We ran MS0 on LaSr$_{2}$NaSe$_{4}$ [P2/m] and found that its m$_{h}$* (harmonic average over directions) is 0.739 m0. When Bi$_{2}$Ca$_{2}$O$_{7}$ [P-1] is calculated with r²SCAN (remark: doubtful), the m$_{h}$* (harmonic average over directions) is 3.246 m0. When PbGe3Se2Te2 [Cm] is calculated with HSE (remark: doubtful), the m$_{h}$* (harmonic average over directions) is 0.264 m0. When Cd2Zn2Se3Te [Pm] is calculated with HLE16, the m$_{h}$* (harmonic average over directions) is 0.447 m0. We ran GGA-PBEsol on Mg$_{6}$CaSr$_{2}$Sb$_{6}$ [P-31m] and found that its m$_{h}$* (harmonic average over directions) is 0.219 m0, its Voigt–Reuss–Hill shear modulus is 27.03 GPa, its VRH Young's modulus is 66.56 GPa, its highest Γ-point phonon frequency of the simulation cell is 250.9 cm^-1, its E$_{mix}$ (ref. CaMg$_{2}$Sb$_{2}$ and SrMg$_{2}$Sb$_{2}$, both P-3m1) is 3.476 meV/atom and its ν$_{VRH}$ is 0.231. We ran TASK on CsInS2 [I4/mcm] and found that its m$_{h}$* (harmonic average over directions) is 0.988 m0. When TlHSe [P-1] is calculated with SCAN+rVV10, the m$_{h}$* (harmonic average over directions) is 1.767 m0. When Al$_{6}$Os$_{3}$Ti$_{2}$Hf [Imm2] is calculated with HSE (remark: doubtful), the m$_{h}$* (harmonic average over directions) is 0.482 m0. When AgLi$_{2}$PS$_{4}$ [I-42m] is calculated with GGA-PBEsol, the m$_{h}$* (harmonic average over directions) is 1.058 m0, the Voigt–Reuss–Hill shear modulus is 14.33 GPa, the VRH Young's modulus is 38.69 GPa, the elastic modulus C$_{11}$ is 62.51 GPa and the elastic modulus C$_{12}$ is 42.43 GPa. We ran MS1 on LuAlTa2O8 [Imm2] and found that its m$_{h}$* (harmonic average over directions) is 2.677 m0. We ran AK13 on Zn$_{2}$Pb$_{3}$Te$_{5}$ [I-4m2] and found that its m$_{h}$* (harmonic average over directions) is 0.714 m0. When W$_{2}$BiAuO$_{8}$ [I-4] is calculated with TASK (remark: doubtful), the m$_{h}$* (harmonic average over directions) is 5.748 m0. When CaCu2SiTe4 [I-42m] is calculated with PBEsol+U+D4, the m$_{h}$* (harmonic average over directions) is 0.475 m0. We ran r²SCAN on ZnSnS3 [R-3] and found that its m$_{h}$* (harmonic average over directions) is 0.549 m0. We ran r²SCAN on K$_{6}$B$_{2}$Sb$_{3}$As [P1] and found that its m$_{h}$* (harmonic average over directions) is 0.793 m0 and its highest Γ-point phonon frequency of the simulation cell is 931.9 cm^-1. We ran r2SCAN+rVV10 on Cs2Ga2Bi2O [C2/m] and found that its m$_{h}$* (harmonic average over directions) is 0.816 m0. We ran vdW-DF3-opt1 on Zn$_{4}$CdSSe$_{4}$ [R3m] and found that its m$_{h}$* (harmonic average over directions) is 0.286 m0. We ran mBEEF on Cs2Ca2AsBi [P4mm] and found that its m$_{h}$* (harmonic average over directions) is 1.392 m0. We ran rMS-RPBEl on ScBi2O4Br [P4/mmm] and found that its m$_{h}$* (harmonic average over directions) is 0.864 m0. We ran r²SCAN on ZnBe$_{3}$S$_{3}$Se [P3m1] and found that its m$_{h}$* (harmonic average over directions) is 0.549 m0. We ran r²SCAN on InCsSe [C2/m] and found that its m$_{h}$* (harmonic average over directions) is 1.090 m0. We ran HSE on CdHg3S2Te2 [Amm2] (remark: doubtful: the gap is so narrow that the bands may be inverted) and found that its m$_{h}$* (harmonic average over directions) is 0.075 m0. We ran r²SCAN on Sc3InGa2N6 [Pmmm] and found that its m$_{h}$* (harmonic average over directions) is 0.280 m0. We ran SCAN+rVV10 on Li2LuS4Y [#119] and found that its m$_{h}$* (harmonic average over directions) is 0.582 m0 and its E$_{mix}$ (ref. LiLuS$_{2}$ and LiYS$_{2}$, both I41/amd) is 3.249 meV/atom.